Simulation summary

crystal  space group  theory  electronic density of states near the Fermi level (within about 0.4 eV) [states/eV per atom]  spin polarization around the Fermi energy [%]  max. atomic spin moment ms [μB]
TaMnZnAl9  P-6m2, hexagonal  GGA-PBE  0.473  -15.64  1.857